Calculated properties

According to HISS, a (010)-oriented surface of Cd2Hg3S3Se2 (space group Imm2) (d_slab = 8.5 Å) has an ionization energy of 6.31 eV.
According to rMS-RPBEl, CsGaO2 (space group C2/m) has a hole mass (harmonic mean over directions) of 0.888 m_e.
At the PBEsol level, a magnesium-on-aluminum substitution (site 4 of 6) in GaAl3N3P (space group Cm) (1 out of 18) shows a substitution energy of 0.86 eV.
According to r2SCAN, a neutral scandium-on-palladium antisite in ScPd2Pb (space group Fm-3m) (calculated in a cell of 32 atoms) has a density of states within about 0.4 eV of the Fermi level of 0.458 states/eV per atom.
At the r2SCAN level, a (010)-oriented slab of InAuZrTe3 (film thickness ~8 Å, plane indexed on the ordered lattice, Hg replacing the outermost In atoms) shows a density of states within about 0.2 eV of the Fermi level of 0.481 states/eV per atom.
According to r²SCAN-L, a neutral missing hafnium atom in a sheet of HfZrTaSe6 (calculated in a cell of 36 atoms) has a density of states within about 0.4 eV of the Fermi level of 0.101 states/eV per atom.
According to r2SCAN, a (10-10)-oriented surface of V2CrB6 (space group P6/mmm) (d_slab = 4.4 Å) has a work function of 5.48 eV.
At the optB88-vdW level, a tin-on-bismuth substitution in YAuBi2 (space group P4/mmm) (1 out of 16) (remark: doubtful: it includes the strain energy of another functional's geometry) shows a substitution energy of -0.09 eV.
At the r2SCAN level, a platinum-on-palladium substitution in Pd2AgZn (space group Fm-3m) (1 out of 16) shows a lattice constant a of 6.220 Å, a mean distance from the doped site to its 8 nearest neighbours of 2.695 Å and a change in volume per atom of 0.059 %.
According to r2SCAN, FeCoPd4 (space group P4/mmm) has a net moment of 1.10 μB/atom.
At the MS-B86bl level, Sb2SnTe5 (space group P1) shows a mean electron mass of 0.53 m_e.
According to SevenNet-0 (machine-learned potential), Ni8Te (space group I4/mmm) has a lowest optical phonon at the zone centre (negative if imaginary) of 56.01 cm⁻¹.